DFT results

At the DFT-r2SCAN level, MgPd₄Pt₂ (No. 12) shows a mean atoms-in-molecules (AIM) basin volume for Mg of 5.2 Å³, a mean atoms-in-molecules (AIM) basin volume for Pd of 16.4 Å³ and a mean atoms-in-molecules (AIM) basin volume for Pt of 17.4 Å³.